Calculated properties

Calculations on In2AlP2As (P3m1) with B1WC yield a theoretical E_gap of 1.80 eV.
Calculations on HfAu2Al (Fm-3m) with HSE06 yield a theoretical E_gap of 0.00 eV.